HSE06 predicts that monoclinic Al2Si2O7 (C2/m) has a calculated lowest direct band-gap energy E_dir of 7.353 eV.
vdW-DF2 predicts that a nanosheet of rhombohedral La2SeF2Cl2 (R-3m) (1 ML) has a calculated lowest direct band-gap energy E_dir of 2.368 eV.